First-principles data

Q: What does r2SCAN give for TaWV2P4 (#42)?
A: The density is 8.630 g/cc, the mean nearest-neighbour (NN) spacing is 2.415 Å, the lattice parameter a is 6.376 Å, the lattice parameter b is 6.420 Å, the unit-cell edge length c is 11.10 Å and the avg. NN distance at the V site (6 neighbors) is 2.411 Å.

Q: What does r2SCAN give for Ti2CuGe (#123)?
A: The density is 6.555 g/cc, the mean nearest-neighbour (NN) spacing is 2.731 Å, the lattice parameter a is 3.942 Å, the unit-cell edge length c is 3.781 Å and the avg. NN distance at the Ge site (12 neighbors) is 2.750 Å.

Task: estimate the r2SCAN result for dizirconium carbide (Zr2C) (#162).
Answer: density 6.323 g/cc, mean nearest-neighbour (NN) spacing 2.322 Å, lattice parameter a 5.740 Å, unit-cell edge length c 5.370 Å and avg. NN distance at the C site (6 neighbors) 2.330 Å

Q: What does r²SCAN+rVV10 give for TiSnSeTe3 (P3m1)?
A: The density is 6.192 g/cc, the mean nearest-neighbour (NN) spacing is 2.822 Å, the lattice parameter a is 3.809 Å, the unit-cell edge length c is 13.41 Å and the avg. NN distance at the Sn site (6 neighbors) is 2.890 Å.

Task: estimate the r2SCAN result for Nb2B3 (Imm2).
Answer: density 6.750 g/cc, mean nearest-neighbour (NN) spacing 2.015 Å, lattice parameter a 3.080 Å, lattice parameter b 3.223 Å, unit-cell edge length c 10.81 Å and average first-shell bond length around the Nb site 2.407 Å

Task: estimate the HSE06 result for KMgBiBr6 (P312).
Answer: density 3.813 g/cc, mean nearest-neighbour (NN) spacing 2.786 Å, lattice parameter a 7.195 Å, unit-cell edge length c 7.302 Å and avg. NN distance at the K site (6 neighbors) 3.361 Å

Q: What does r2SCAN give for AlGa3O6 (Pc)?
A: The density is 6.060 g/cc, the mean nearest-neighbour (NN) spacing is 1.911 Å, the lattice parameter a is 4.944 Å, the lattice parameter b is 5.063 Å, the unit-cell edge length c is 8.783 Å and the angle between the a and c axes of the conventional cell is 124.1 degrees.

Task: estimate the r2SCAN result for Ga3Al2N2Sb3 (#160).
Answer: density 5.072 g/cc, mean nearest-neighbour (NN) spacing 2.237 Å, lattice parameter a 3.888 Å, unit-cell edge length c 49.25 Å and avg. NN distance at the Sb site (4 neighbors) 2.591 Å

Task: estimate the r2SCAN result for SrYIn4 (#119) (remark: doubtful: two programs disagree under PBEsol).
Answer: density 5.946 g/cc

Q: What does r²SCAN+rVV10 give for Mo2TiS3Se3 (R3)?
A: The density is 5.444 g/cc, the mean nearest-neighbour (NN) spacing is 2.446 Å, the lattice parameter a is 5.747 Å, the unit-cell edge length c is 18.33 Å and the avg. NN distance at the Mo site (6 neighbors) is 2.487 Å.

Q: What does r2SCAN give for chalcopyrite copper gallium telluride?
A: The density is 5.901 g/cc, the mean nearest-neighbour (NN) spacing is 2.590 Å, the lattice parameter a is 6.032 Å, the unit-cell edge length c is 12.02 Å and the mean interatomic distance between gallium and its 4 nearest neighbouring atoms is 2.649 Å.
In the lab, CuGaTe2 (I-42d) shows a density of 5.99 g/cm³ (chalcopyrite) and a = 6 Å (chalcopyrite, 300 K).

Task: estimate the r2SCAN result for Lu2ZnSb (#38).
Answer: density 9.479 g/cc, mean nearest-neighbour (NN) spacing 2.843 Å, lattice parameter a 4.062 Å, lattice parameter b 4.242 Å, unit-cell edge length c 10.92 Å and avg. NN distance at the Lu site (7 neighbors) 3.076 Å